- Pt3SSe5, two-dimensional (2D) nanosheet, with the lattice vectors of Sn3SSe5: GGA-PBE calculated Eg^dir 1.243 eV